ωB97M-V/SMD//B3LYP-D4 gives the combined attack of HF and H₃O⁺ on a Si(OH)₃-OSiH₃ cluster representing SiO₂ with Si–O bond rupture in aqueous medium (3 more waters included explicitly, 1 mol dm⁻³ etchant with its components already associated, proceeds associatively) (remark: this method missed its lab check) an electronic energy of the entrance-channel complex relative to the separated-reactant asymptote of -43.2 kJ mol⁻¹, an electronic energy ΔE of transition state 1 (hydrogen transfer and Si–F bond formation) referenced to the free reactants of -17.4 kJ mol⁻¹, an electronic energy of adduct IM1 with respect to the separated reactants of -37.6 kJ mol⁻¹, an E_el(TS2, H transfer) − E_el(separated reactants) of -29.3 kJ mol⁻¹, a relative electronic energy of the second intermediate (adduct, separated reactants set to zero) of -41.2 kJ mol⁻¹ and an electronic energy of the third transition state (Si–O bond breaking) with respect to the separated reactants of -36.6 kJ mol⁻¹. ωB97M-V//r2SCAN+rVV10 gives the reaction [C6H4N3]* + MoO2Cl2 → Cl* + [C6H4N3]MoO2Cl at a full inhibitor layer of benzotriazole (bound by benzotriazole + OH* → C6H4N3* + H2O; 2.1 per nm²), less one molecule per cell, on a-SiO₂ (4.1 OH/nm²) (1.45 nm² supercell) (remark: not checked against measurements; one patch of a glass that a learned potential made; the reference layer relaxed to a lower form; the separated products may be too high; the slab has a lower form) an overall energy change of reaction from isolated reactants to isolated products of 0.79 eV. scalar-relativistic PBE0 predicts that an isolated neutral N–Sn atom pair (collision: head-on, energy: CM frame, electronic state: lowest found) (remark: not checked against measurements) has a r_min at 1000 eV of 0.4484 Å and a r_min at 3000 eV of 0.2871 Å. rev-vdW-DF2 gives the reaction Ni(CH2CHCH2)(Cp)* → Ni(CH2CHCH2)* + (Cp)* on Ni/Si-terminated NiSi(111) (remark: this method missed its lab check; DFT didn't follow the whole path) a forward activation barrier from the adsorbed reactant of 0.38 eV and an apparent activation energy relative to the gas-phase reactant of -1.54 eV. r2SCAN+rVV10 predicts that isolated H adatom on an unsupported MoSi₂N₄ monolayer (remark: depends on the cell's size; not checked against measurements) has a neutral defect formation energy referenced to H₂ gas of 1.71 eV. B2GP-PLYP-D3(BJ)//ωB97X-D3(BJ) predicts that the gas-phase dissociation Rh(hfac)(CO)2 → Rh(CO)2 + hfac (hfac: hexafluoroacetylacetonato) (remark: not checked against measurements) has a BDE at 0 K of 4.63 eV. transition-state theory with Eckart tunneling on r2SCAN-D4//ωB97X-D3(BJ) gives the gas-phase formation of PtH(CH₃)(CO)₂ and BH₂CH₃ from Pt(CH₃)₂(CO)₂ and BH₃ via ligand exchange (remark: not checked against measurements; overstated, as the saddle lies below the reactants) a log10 k_HPL at 100 °C (k in cm³/molecule/s) of -13.9, a log10 k_HPL at 200 °C (k in cm³/molecule/s) of -13.8, a log10 k_HPL at 300 °C (k in cm³/molecule/s) of -13.7 and a log10 k_HPL at 400 °C (k in cm³/molecule/s) of -13.7. r2SCAN + T-matrix and Boltzmann transport predicts that Sb on In's site in zinc-blende InP (F-43m) (charge +2, no free-carrier scattering, 1e20 defects/cm³) (remark: this method missed its lab check on dopants that give free carriers) has a κ_L (300 K, defect mass perturbation only) of 63.1 W/(m·K). rev-vdW-DF2 gives the reaction Ru(acac)(CO)2* → Ru(acac)(CO)* + CO* on Ru(0001) (acac: acetylacetonate) (remark: this method missed its lab check) a forward activation barrier from the adsorbed reactant of 0.37 eV. DD-RSH-CAM predicts that Hᵢ in h-boron nitride has a H–N nearest-neighbour bond length for charge +1 of 1.03 Å and a H–B nearest-neighbour bond length for charge -1 of 1.20 Å. a collision-limit estimate on ωB97M-V//PBE0-D3(BJ) predicts that the gas-phase reaction Fe(CO)4(PEt3) → Fe(CO)4 + PEt3 (remark: not checked against measurements; unsure, as CCSD(T) disagrees; a ground state's spin is unsure) has an upper-bound log10 k(p→∞) at 200 °C, with k in s⁻¹ of 0.1, an upper-bound log10 k(p→∞) at 300 °C, with k in s⁻¹ of 3.8 and an upper-bound log10 k(p→∞) at 400 °C, with k in s⁻¹ of 6.4. HSE06 on r2SCAN geometries predicts that an O atom (bonded to 1 In and 2 Ga; 2.74 Å from the defect) at an O vacancy holding one H (charge +1; as H on metal; the missing O was bonded to 2 Ga and 1 Zn; nearest metals Ga at 1.8 Å, Zn at 2.0 Å, Ga at 2.7 Å, Zn at 3.1 Å and Zn at 3.6 Å) in amorphous InGaZnO4 of low density (5.24 g/cm³) (remark: such values missed their lab check; a learned potential made the glass) has a ¹⁷O quadrupole coupling C_Q (eQV_zz/h) of 5.33 MHz. transition-state theory on rev-vdW-DF2//r2SCAN+rVV10 gives (cyclopentadienyl)tris(dimethylamido)hafnium adsorbed on a full inhibitor layer of 2,2,6,6-tetramethyl-3,5-heptanedione (enol) (bound by Hthd + OH* → C11H19O2* + H2O; 1.7 per nm²) on a-HfO₂ (6.7 OH/nm²) (1.19 nm² supercell) (remark: not checked against measurements; one patch of a glass that a learned potential made; with estimated vibrations) a log10 k_des (k_des in s⁻¹) for desorption of the intact molecule at 150 °C of 12.4. PBE0-D3(BJ)//ωB97X-D3(BJ) predicts that dissociative electron attachment to gas-phase Pt(OAc) giving Pt⁻ + OAc (remark: not checked against measurements) has an E_th (thermochemical, 0 K) of 0.94 eV. PBE0-D3(BJ)//ωB97X-D3(BJ) gives the WF₅⁻ + NCO channel of dissociative attachment to WF₅(NCO) in the gas phase (remark: not checked against measurements) an E_th (thermochemical, 0 K) of 1.54 eV. ωB97M-V//ωB97X-D3(BJ) predicts that VI₃⁻(g) → VI₂(g) + I⁻(g) (remark: not checked against measurements; unsure, as CCSD(T) disagrees) has a D(0 K) of 2.55 eV. r²SCAN predicts that Zr(Nb) in B-niobium(V) oxide (#15) (remark: this charge state isn't settled) has a Bader charge of the Zr atom in charge state +1 of 2.68 e and a Bader charge of the Zr atom in charge state -1 of 2.70 e. ωB97M(2)//PBE0-D3(BJ) gives the gas-phase reaction BiCl2(SH) → BiCl2 + SH (remark: not checked against measurements) a DH_298 (bond dissociation enthalpy) of 225.3 kJ mol⁻¹. rev-vdW-DF2 gives the reaction CH3CH2CH2* → CH3CHCH2* + H* on Al-terminated Al3Ta(110) (remark: this method missed its lab check) a forward activation barrier from the adsorbed reactant of 1.08 eV. harmonic transition-state theory on RPBE//rev-vdW-DF2 predicts that the surface reaction Rh(CH₃)F₅(ads) + H(ads) → RhF₅(ads) + CH₄(ads) on Rh(111) (remark: the saddle is only one stage's, and another may be higher; a much lower path may exist; DFT didn't follow the whole path) has a log10 of the forward rate constant in s⁻¹ at 200 °C, per site at unit coverages of -3.3, a log10 of the forward rate constant in s⁻¹ at 300 °C, per site at unit coverages of -0.5, a log10 of the forward rate constant in s⁻¹ at 400 °C, per site at unit coverages of 1.5 and a log₁₀(k_−1/s⁻¹), reverse step, per site with θ = 1 for each reacting adsorbate, T = 300 °C of -4.4. LAK + defect scattering theory predicts that N(Si) in pentatitanium trisilicide (#193) (remark: not checked against measurements; only the initial slope, as a whole at.% may add far less) has an orientationally averaged specific residual resistivity (dilute limit) of 29.0 μΩ cm per at.%. ωB97M-V//ωB97X-D3(BJ) predicts that gaseous InMe2(OtBu) (name: (tert-butoxo)dimethylindium) (remark: not checked against measurements) has an IE_v of 8.89 eV, an adiabatic ionization potential of 8.05 eV, an adiabatic EA of 0.51 eV and a vertical detachment energy (VDE) of the anion of 1.38 eV. DFT-LDA gives HfO₂:(Y,Ta) in the polar Pca2₁ phase, on 3.12% and 3.12% of cation sites respectively (stress-free, one SQS (Hf₃₀YTaO₆₄), homogeneous switching, polar layers become spacers and spacers become polar) (remark: not checked against measurements) an E_reversed − E_initial (dopants fixed in place) of 0.0 meV per formula unit and a ½ΔP on switching, c-axis component of 56.6 μC/cm². PBEsol ΔSCF on r2SCAN+rVV10 geometries predicts that a C atom (bonded to O, and to Al of the surface) of intact adsorbed CO on bare AlN(10-10) (coverage 1.08 per nm²) (remark: not checked against measurements; less sure, as electrons probably drifted into a level that the hole pulls down) has a C 1s BE shift (reference: C attached to O in CO vapor) of -3.64 eV. rev-vdW-DF2 gives CH₃O on Si-terminated RhSi(011) (MnP prototype, axes b < a < c) a net atoms-in-molecules (AIM) charge of the adsorbate of -0.80 e, a ΔWF on adsorption, 1.58 nm² per adsorbate of -0.06 eV and a highest-frequency harmonic mode of the adsorbate of 3018 cm⁻¹. DFT-LDA gives polar orthorhombic (Pca21) HfO₂ with Y on 6.25% of the cation sites and compensating vacancies on 1.56% of the O sites (film orientation (111), -3% biaxial strain, Hf₃₀Y₂O₆₃ simulation cell, one quasi-random structure) (remark: not checked against measurements) an a of 5.123 Å, a unit-cell parameter b of 4.944 Å and a lattice constant c of 4.994 Å. harmonic transition-state theory on optB88-vdW//rev-vdW-DF2 predicts that the reaction Mo(CH2CHCH2)Cp(CO)* → Mo(CH2CHCH2)(CO)* + (Cp)* on Mo(110) (remark: the same calculation in rev-vdW-DF2 missed its lab check on barriers; DFT didn't follow the whole path) has a log10(k_f/s⁻¹) at 200 °C of 3.5, a log10(k_f/s⁻¹) at 300 °C of 5.2, a log10(k_f/s⁻¹) at 400 °C of 6.4 and a log₁₀(k_−1/s⁻¹), reverse step, per site with θ = 1 for each reacting adsorbate, T = 300 °C of 1.6. r2SCAN + defect scattering theory gives Co(Ir) in iridium (#225) (remark: spin-orbit coupling would change it; the functionals differ widely) a Δρ_0/c in the dilute limit of 2.14 μΩ cm per at.%. GGA-PBEsol predicts that (Ca, V)-codoped w-AlN with Ca on 8.33% and V on 4.17% of cation sites (no applied stress, one SQS realization with cell contents Al₄₂Ca₄V₂N₄₈) (remark: the same calculation in r2SCAN+rVV10 missed its lab check) has an ordinary component of the high-frequency dielectric tensor, E ⊥ c of 5.05 and a high-frequency dielectric constant parallel to the c axis of 5.33. r²SCAN gives a struck Ge lattice atom in SiGe (#216) (144-atom simulation box at 0 K, individual trajectory at recoil energy 24.8 eV, 4 bonded Si neighbours, impulse along [0.75 0.4 1] at 54° to the direction towards one of them, Ge atom 3.7 Å forward along the recoil axis and 1.3 Å off it) (remark: not checked against measurements) a trajectory's peak potential energy above that of the defect-free crystal of 18.88 eV. PBEsol on r2SCAN+rVV10 geometries predicts that Zr in place of Hf at the 180° domain wall on (100) in polar orthorhombic (Pca21) HfO2 (with the tetragonal pattern kept and the polar layers in register, charge 0, defect at (0, 0, 0) of the non-polar parent's cell, one defect per 51 Å² of wall) (remark: not checked against measurements; the fixed cell favours places midway through a step) has a trapping energy of the defect at the domain wall, positive if attractive of 0.006 eV. HSE gives the Ge(Si)-Vac(C) complex in 4H-silicon carbide (4H polytype, charge +1, spin 1/2, on the hexagonal site of Si and the quasi-cubic site of C, about Cs symmetry, nucleus: C with 4 Si at 1.85 to 1.89 Å, 1.85 Å from the atom with the most spin, mean of 2 alike) a ¹³C hyperfine A-tensor eigenvalue closest to zero of 12.4 MHz, an A(¹³C) principal value (second largest in magnitude) of 12.5 MHz, an A(¹³C) principal value (largest in magnitude) of 21.5 MHz and a core-polarization correction to the ¹³C Fermi-contact hyperfine coupling of -2.63 MHz.